## tetragonal LuNi2B2C (I4/mmm, No. 139)
r²SCAN results
density of states within about 0.2 eV of the Fermi energy: 0.481 states/eV per atom

## orthorhombic PtPdGeSi (Pmn2_1, No. 31), (100) facet, film thickness 3.6 Å
DFT-LDA results
remark: doubtful: it includes the strain energy of another functional's geometry
surface energy: 1.31 J/m2

## HfSe (P-6m2), (11-20) surface, 3.5 Å film
rSCAN results
remark: doubtful: it includes the strain energy of another functional's geometry
surface energy: 1.22 J/m2

## LiScS2 (R-3m), Cl substituting for S, 1 in 14
GGA-PBE results
a-axis length: 3.690 Å
c-axis lattice parameter: 18.28 Å
average bond length at the dopant site (6 nearest neighbors): 2.776 Å
lattice volume change on a per-atom basis: -0.171 %

## hexagonal BeTiB (P-6m2, No. 187), (11-20) facet, film thickness 9.8 Å
PET-OMAD-S (machine-learned potential) results
surface energy: 3.44 J/m2

## triclinic Si12ON15 (P1, No. 1)
PBE+D3 results
highest spin magnetic moment among all atomic sites: 0.732 μ_B

## WZ InP, (10-10) facet, film thickness 14.5 Å
GGA-PBE results
ionisation energy: 5.15 eV
experimental value: InP (F-43m): ionisation energy = 5.85 eV

## AlN, (11-20) film, about 8 Å thick, with In for the outermost Al
vdW-DF-cx results
ionisation energy: 4.92 eV

## B2 CsBr, (110) facet, film thickness 12.0 Å
LDA+SOC results
CBM depth below vacuum: 1.61 eV

## orthorhombic HfO2 (Pca2_1, No. 29), (100) facet, film thickness 10.4 Å
GGA-PBEsol results
remark: doubtful: the cells may differ in a second way, such as a distortion that only some of them made, so their differences needn't come from the stated change
theoretical energy band gap: 4.18 eV
experimental value: bulk HfO2 (phase not stated): band gap = 5.68 eV

## Mo2NiB2 (Immm), (010) surface, 6.7 Å film
GGA-PBEsol results
work function φ: 5.05 eV

## rhombohedral TaAl (R-3m, No. 166)
GGA-PBE results
density of states within about 0.2 eV of the Fermi energy: 0.630 states/eV per atom
mean carrier speed at the Fermi energy: 4.737 10⁵ m/s